{"compound": "monoclinic V3S4", "space_group": "C2/m", "method": "DFT (r2SCAN)", "largest atomic moment [μB]": 1.84, "magnetisation [T]": 0.00, "size of the spin polarisation at Fermi level [%]": 0.00, "lead of parallel spins over the best other order [meV per magnetic atom]": -106.9}